DFT results

Compound, Symmetry, Case, Method, Remark, Result, experiment
monoclinic ordered Sn0.125Ge0.125Si0.75, "Pm, No. 6", +1.5% shear strain between [100] and [001], r2SCAN, doubtful: the gap is so narrow that the bands may be crossed or inverted, theoretical lowest direct bandgap 0.275 eV, -
tetragonal silicon(IV) oxide, "I-42d, No. 122", -, SCAN+rVV10, -, theoretical energy gap 6.5 eV, SiO2 (amorphous): band gap 8.9 eV (approximate)
hexagonal SrCuBi, "P-6m2, No. 187", -, PBEsol, -, atomic volume 27 Å³ per atom, -
orthorhombic Fe2Co2Ni3Pt, "Fmmm, No. 69", -, PBEsol, -, atomic volume 11 Å³ per atom, -
YAu4Sn, P6/mmm, -, r2SCAN, -, atomic volume 21 Å³ per atom, -
Pb5CdSe6, C2/m, -, PBEsol, -, compression modulus 55 GPa, -
trigonal ordered In0.5Ga0.5S0.5Te0.5, "P-3m1, No. 164", -1% biaxial strain in the (0001) plane, rVV10, without LO-TO splitting, highest-frequency Γ mode without LO–TO splitting 255 cm^-1, -
rhombohedral Ta4W, "R-3m, No. 166", -, AM05, -, atomic volume 17 Å³ per atom, -
trigonal Hf2SnS3Se3, "P3m1, No. 156", +3% biaxial strain in the (0001) plane, r²SCAN+D3(BJ), without LO-TO splitting, highest-frequency Γ mode without LO–TO splitting 328 cm^-1, -
orthorhombic Ir5Pt, "Cmmm, No. 65", "+2% biaxial strain in the (001) plane, other dimensions held", r2SCAN, -, electronic DOS in a window of about ±0.2 eV centered on the Fermi energy 1.028 states/eV per atom; ΔE vs. the undeformed cell 27.56 meV/atom; avg. in-plane stress (+ = tension) 14.48 GPa, -
Nb2W5, R-3m, -, PET-OMAD-S (machine-learned potential), -, polycrystalline shear modulus in the Voigt-Reuss-Hill approximation 95.08 GPa; E_VRH 253.2 GPa; elastic stiffness constant C11 377.5 GPa; elastic stiffness constant C12 187.4 GPa; elastic stiffness constant C13 188.6 GPa; elastic stiffness constant C33 369.9 GPa, -
tetragonal YC2, I4/mmm, -1% biaxial strain in the (001) plane, rSCAN, -, electronic DOS in a window of about ±0.2 eV centered on the Fermi energy 0.244 states/eV per atom; ⟨vF⟩ 9.606 10⁵ m/s; ΔE vs. the undeformed cell 2.514 meV/atom; avg. in-plane stress (+ = tension) -2.840 GPa, -